Simulation summary

BaZrAs2 (P63/mmc)
functional: PBEsol
min. optical phonon freq. at Γ (imag. as negative): 61.49 cm⁻¹

double perovskite Ba2YSbO6
functional: r2SCAN+D3(BJ)
min. optical phonon freq. at Γ (imag. as negative): 20.75 cm⁻¹
one-third of the trace of the high-frequency dielectric tensor: 3.954
isotropically averaged refractive index n(λ → ∞): 1.988
double refraction (ne − no): 0.000

Pb6SSe4Te (P3m1)
functional: MVS
remark: doubtful
effective mass of electrons: 0.19 mₑ

MgYPd4 (F-43m)
functional: HSE06
remark: without LO-TO splitting
top zone-centre optical mode: 289 cm⁻¹

Sc2InAlN4 (R-3m), +1.5% biaxial (0001) strain at constant perpendicular cell length
functional: DD-r2SCANH
computed lowest direct bandgap: 3.455 eV

Ba2LaTaO6 (Fm-3m)
functional: PBEsol
computed lowest direct bandgap: 3.530 eV

Mg3ZnGe4As8 (P1)
functional: rev-vdW-DF2
remark: doubtful: it includes the strain energy of another functional's geometry
formation enthalpy: -0.21 eV per atom

Ag5Zn (Pmmm)
functional: MACE-MPA-0 (machine-learned potential)
shear modulus (VRH average): 20.61 GPa
Hill-averaged Young's modulus: 56.91 GPa
polycrystalline Poisson's ratio ν (Hill average): 0.381
speed of sound (longitudinal, polycrystalline): 3.344 km s⁻¹
transverse wave speed cT in a polycrystalline solid: 1.468 km s⁻¹
Debye temperature from elastic constants: 190.0 K

FrCs2K3Br6 (C2/m)
functional: PET-MAD-S 1.6 (machine-learned potential)
shear modulus (VRH average): 6.79 GPa
Hill-averaged Young's modulus: 17.12 GPa
highest Γ-point phonon frequency of the simulation cell: 116.6 cm⁻¹
mixing energy relative to FrKBr2 and CsKBr2 in the R-3m structure: -3.602 meV atom⁻¹
polycrystalline Poisson's ratio ν (Hill average): 0.260
speed of sound (longitudinal, polycrystalline): 2.443 km s⁻¹

Nb3Mo3Al2 (Pmm2)
functional: TM
remark: doubtful: it includes the strain energy of another functional's geometry
formation enthalpy: -0.23 eV per atom

Ba2TiMnSe6 (P-3m1), ε_biax = +0.75% in the (0001) plane
functional: SCAN
remark: not the ground state
density of states N(E) averaged over approximately EF ± 0.2 eV: 0.197 states/eV per atom
electron spin polarization in an energy window around EF: 35.76 %
largest local spin magnetic moment μ_spin: 3.250 μ_B

Zr3NiCu2Al3 (P-62m)
functional: PBEsol
remark: without LO-TO splitting
top zone-centre optical mode: 354 cm⁻¹

BaSrZr2O6 (P-6m2)
functional: HSE06
highest Γ-point phonon frequency of the simulation cell: 861.3 cm⁻¹

Cd3HgS2Te2 (P3m1), under an applied pressure of 6 GPa
functional: PET-MAD-S 1.6 (machine-learned potential)
average volume per atom: 27.2 Å³/atom

Hg3Zn3Se4Te2 (Cm)
functional: r2SCAN
effective mass of electrons: 0.04 mₑ

CdZn4Se2Te3 (R3m), uniaxial [1-100] strain of -2%
functional: Stillinger-Weber (force field)
strain energy: 2.485 meV atom⁻¹
uniaxial normal stress (compression negative): -1.510 GPa

Zr2InN (R3m)
functional: r2SCAN
density of states N(E) averaged over approximately EF ± 0.2 eV: 0.427 states/eV per atom
average electron speed at the Fermi level: 4.211 10⁵ m/s
orientationally averaged unscreened plasma frequency: 3.671 eV
unscreened plasma energy in the basal plane: 4.030 eV
Drude plasma energy ħω_p along the c axis: 2.819 eV
mean ρ0 × λ over crystal directions: 18.05 10⁻¹⁶ Ω m²

VTlF3 (Pm-3m)
functional: r2SCAN
formation enthalpy: -2.63 eV per atom

TiPtPd2 (P4/mmm)
functional: PBEsol
K0: 228 GPa

BaZrV2O8 (P-3m1)
functional: DSH
computed lowest direct bandgap: 6.237 eV

MoCu (Pmmn)
functional: HSE06
density of states N(E) averaged over approximately EF ± 0.2 eV: 0.478 states/eV per atom
average electron speed at the Fermi level: 5.275 10⁵ m/s

Sr2Ir2GaSi (P4mm)
functional: r2SCAN
average volume per atom: 23.3 Å³/atom

Fr2AgAsCl6 (Fm-3m), ε_biax = -1.2% in the (001) plane
functional: r2SCAN+rVV10
average volume per atom: 27.8 Å³/atom

SrB2PtO6 (R-3), under an applied pressure of 8 GPa
functional: PBEsol
remark: without LO-TO splitting
top zone-centre optical mode: 1306 cm⁻¹

IrAl2 (Immm)
functional: r2SCAN-L
density of states N(E) averaged over approximately EF ± 0.2 eV: 0.183 states/eV per atom
average electron speed at the Fermi level: 7.767 10⁵ m/s

Y3PdAg2 (P4/mmm)
functional: PBEsol+DMFT
largest long-lived d-shell local moment in the paramagnetic state: 0.015 μ_B
largest unscreened (instantaneous) d-shell local moment: 0.744 μ_B
quasiparticle mass enhancement factor m*/mb: 1.002

CsRbS (P42/mmc)
functional: GAM
formation enthalpy: -0.85 eV per atom

NaTlS (P3m1)
functional: PBEsol
effective mass of electrons: 0.22 mₑ

ordered W0.125Mo0.875 (I4/mmm)
functional: PET-OMat-S (machine-learned potential)
shear modulus (VRH average): 115.6 GPa
Hill-averaged Young's modulus: 300.9 GPa
elastic stiffness c11: 401.2 GPa
elastic stiffness c12: 201.0 GPa
elastic stiffness c13: 157.2 GPa
elastic stiffness c33: 445.5 GPa

CsMg4As3 (P4/mmm)
functional: MS0
formation enthalpy: -0.73 eV per atom

Mg3Pb3Se5Te (P3m1)
functional: r2SCAN
hole effective mass (harmonic mean over directions): 0.977 mₑ

BaYSe2F (P4/mmm)
functional: LDA
hole effective mass (harmonic mean over directions): 0.435 mₑ